the oxidative attack of aqueous H2O2, accompanied by the F⁻ ion, on the Ge–Si bond of the SiGe model cluster GeH3-SiH3 (microsolvated by 3 additional waters, 1 M etchant with its components preassociated, oxidation via a stepwise route) was studied in ωB97M-V/SMD//B3LYP-D4 (remark: this method missed its lab check; ωB97M-V's barriers for Ge and SiGe are far above those from measured etch rates), where its gas-phase electronic energy term in the Gibbs free energy barrier ΔG‡ at 25 °C equals -1.5 kJ mol⁻¹, its implicit-solvent correction to the activation free energy at 25 °C equals 60.7 kJ mol⁻¹, its vibrational zero-point term in the activation Gibbs energy at T = 25 °C equals -5.0 kJ mol⁻¹, its ΔH_therm contribution to ΔG‡(25 °C) equals 4.4 kJ mol⁻¹ and its activation entropy term −TΔS‡ at 25 °C equals 37.9 kJ mol⁻¹. HF2⁻ attack on a Ti(OH)3-OTi(OH)3 cluster representing TiO2 with Ti–O bond rupture in aqueous medium (explicit solvation by 3 further H2O, 1 mol dm⁻³ etchant, mechanism in which the metal first coordinates the new ligand) was studied in ωB97M-V/SMD//B3LYP-D4 (remark: this method missed its lab check; the metal has fewer neighbors than in many solids, so may react far more easily than its film; the metal may hold too few waters; ωB97M-V's barriers on metals are below measured ones; forms with a further bridge, which can be much lower, were left out), where its gas-phase electronic energy term in the Gibbs free energy barrier ΔG‡ at 25 °C equals 88.7 kJ mol⁻¹, its implicit-solvent correction to the activation free energy at 25 °C equals -53.6 kJ mol⁻¹, its vibrational zero-point term in the activation Gibbs energy at T = 25 °C equals -5.6 kJ mol⁻¹, its ΔH_therm contribution to ΔG‡(25 °C) equals 0.6 kJ mol⁻¹ and its activation entropy term −TΔS‡ at 25 °C equals -0.4 kJ mol⁻¹. Hf–O bond cleavage in HfF3-OHf(OH)3 (a cluster model of HfO2) by HF together with H3O⁺ in aqueous solution (with 3 extra waters treated explicitly, 1 mol L⁻¹ preassembled etchant, metal first coordinates the incoming group) was studied in ωB97M-V/SMD//B3LYP-D4 (remark: this method missed its lab check; the metal has fewer neighbors than in many solids, so may react far more easily than its film; the metal may hold too few waters; ωB97M-V's barriers on metals are below measured ones; forms with a further bridge, which can be much lower, were left out), where its gas-phase electronic energy term in the Gibbs free energy barrier ΔG‡ at 25 °C equals 103.8 kJ mol⁻¹, its implicit-solvent correction to the activation free energy at 25 °C equals -56.3 kJ mol⁻¹, its vibrational zero-point term in the activation Gibbs energy at T = 25 °C equals -2.7 kJ mol⁻¹, its ΔH_therm contribution to ΔG‡(25 °C) equals 0.3 kJ mol⁻¹ and its activation entropy term −TΔS‡ at 25 °C equals -0.8 kJ mol⁻¹. Within ωB97M-V/SMD//B3LYP-D4, Sc–N bond cleavage in Sc(OH)F(H2O)-NHSc(OH)2(H2O) (a cluster model of ScN) by HCl in aqueous solution (with 3 extra waters treated explicitly, 1 mol L⁻¹ preassembled etchant, metal first coordinates the incoming group) (remark: this method missed its lab check; the metal has fewer neighbors than in many solids, so may react far more easily than its film; the metal may hold too few waters; ωB97M-V's barriers on metals are below measured ones; forms with a further bridge, which can be much lower, were left out) is found to have a gas-phase electronic energy term in the Gibbs free energy barrier ΔG‡ at 25 °C of 26.5 kJ mol⁻¹, an implicit-solvent correction to the activation free energy at 25 °C of 28.7 kJ mol⁻¹, a vibrational zero-point term in the activation Gibbs energy at T = 25 °C of -3.4 kJ mol⁻¹, a ΔH_therm contribution to ΔG‡(25 °C) of -3.3 kJ mol⁻¹ and an activation entropy term −TΔS‡ at 25 °C of 5.8 kJ mol⁻¹. Zr–O bond cleavage by H3PO4 in the zirconium silicate cluster model Zr(OH)3-OSi(OH)3 in aqueous solution (explicit solvation by 3 further H2O, 1 mol dm⁻³ etchant, mechanism in which the metal first coordinates the new ligand) was studied in ωB97M-V/SMD//B3LYP-D4 (remark: this method missed its lab check; the metal has fewer neighbors than in many solids, so may react far more easily than its film; the metal may hold too few waters; ωB97M-V's barriers on metals are below measured ones; forms with a further bridge, which can be much lower, were left out), where its gas-phase electronic energy term in the Gibbs free energy barrier ΔG‡ at 25 °C equals 91.3 kJ mol⁻¹, its implicit-solvent correction to the activation free energy at 25 °C equals -46.0 kJ mol⁻¹, its vibrational zero-point term in the activation Gibbs energy at T = 25 °C equals -0.4 kJ mol⁻¹, its ΔH_therm contribution to ΔG‡(25 °C) equals -2.1 kJ mol⁻¹ and its activation entropy term −TΔS‡ at 25 °C equals 4.8 kJ mol⁻¹. Within ωB97M-V/SMD//B3LYP-D4, the oxidation of the Si–C bond in Si(OH)2F-CH3 (a cluster model of a low-k organosilicate dielectric) by aqueous H2SO5 (microsolvated by 3 additional waters, 1 M etchant with its components preassociated, oxidation via a stepwise route) (remark: this method missed its lab check; probably too high, as this functional overestimates saddles with a long O-O bond) is found to have a gas-phase electronic energy term in the Gibbs free energy barrier ΔG‡ at 25 °C of -1.5 kJ mol⁻¹, an implicit-solvent correction to the activation free energy at 25 °C of 92.7 kJ mol⁻¹, a vibrational zero-point term in the activation Gibbs energy at T = 25 °C of 1.4 kJ mol⁻¹, a ΔH_therm contribution to ΔG‡(25 °C) of -1.9 kJ mol⁻¹ and an activation entropy term −TΔS‡ at 25 °C of 56.3 kJ mol⁻¹. the aqueous cleavage of the Zr-O bond of ZrF3-OSi(OH)3 (a cluster model of a silicate of Zr) by water (hydrolysis in pure water, 3 additional explicit water molecules) was studied in ωB97M-V/SMD//B3LYP-D4 (remark: this method missed its lab check; the metal has fewer neighbors than in many solids, so may react far more easily than its film; the metal may hold too few waters; ωB97M-V's barriers on metals are below measured ones; forms with a further bridge, which can be much lower, were left out), where its gas-phase electronic energy term in the Gibbs free energy barrier ΔG‡ at 25 °C equals 71.4 kJ mol⁻¹, its implicit-solvent correction to the activation free energy at 25 °C equals -20.7 kJ mol⁻¹, its vibrational zero-point term in the activation Gibbs energy at T = 25 °C equals -1.2 kJ mol⁻¹, its ΔH_therm contribution to ΔG‡(25 °C) equals -2.3 kJ mol⁻¹ and its activation entropy term −TΔS‡ at 25 °C equals 5.7 kJ mol⁻¹. Within ωB97M-V/SMD//B3LYP-D4, the Mo-N bond-breaking reaction in wet etching of an oxidized molybdenum nitride surface (modeled as the cluster MoO2(OH)-NHMoO2OH) by aqueous H3PO4 (explicit solvation by 3 further H2O, 1 mol dm⁻³ etchant, mechanism in which the metal first coordinates the new ligand) (remark: this method missed its lab check; rough, as its top isn't a saddle; the metal has fewer neighbors than in many solids, so may react far more easily than its film; the metal may hold too few waters; ωB97M-V's barriers on metals are below measured ones; forms with a further bridge, which can be much lower, were left out) is found to have a gas-phase electronic energy term in the Gibbs free energy barrier ΔG‡ at 25 °C of 54.6 kJ mol⁻¹, an implicit-solvent correction to the activation free energy at 25 °C of -22.1 kJ mol⁻¹, a vibrational zero-point term in the activation Gibbs energy at T = 25 °C of -6.6 kJ mol⁻¹, a ΔH_therm contribution to ΔG‡(25 °C) of 2.6 kJ mol⁻¹ and an activation entropy term −TΔS‡ at 25 °C of -7.4 kJ mol⁻¹. the aqueous Si-Si bond oxidation reaction SiF3-SiH2F + H2O2 (cluster model of silicon) (3 extra explicit H2O, [etchant] = 1 M, multistep oxidation pathway) was studied in ωB97M-V/SMD//B3LYP-D4 (remark: this method missed its lab check), where its gas-phase electronic energy term in the Gibbs free energy barrier ΔG‡ at 25 °C equals -30.0 kJ mol⁻¹, its implicit-solvent correction to the activation free energy at 25 °C equals 13.5 kJ mol⁻¹, its vibrational zero-point term in the activation Gibbs energy at T = 25 °C equals 1.2 kJ mol⁻¹, its ΔH_therm contribution to ΔG‡(25 °C) equals -1.4 kJ mol⁻¹ and its activation entropy term −TΔS‡ at 25 °C equals 55.7 kJ mol⁻¹. Within ωB97M-V/SMD//B3LYP-D4, the aqueous cleavage of the Ge-O bond of Ge(GeH3)2(OH)-OGeH3 (a cluster model of germanium's native oxide) by water (extra explicit H2O: 3, medium: pure water, mechanism: direct with no adduct) (remark: this method missed its lab check) is found to have a gas-phase electronic energy term in the Gibbs free energy barrier ΔG‡ at 25 °C of 46.0 kJ mol⁻¹, an implicit-solvent correction to the activation free energy at 25 °C of 4.7 kJ mol⁻¹, a vibrational zero-point term in the activation Gibbs energy at T = 25 °C of -7.8 kJ mol⁻¹, a ΔH_therm contribution to ΔG‡(25 °C) of -3.7 kJ mol⁻¹ and an activation entropy term −TΔS‡ at 25 °C of 55.5 kJ mol⁻¹.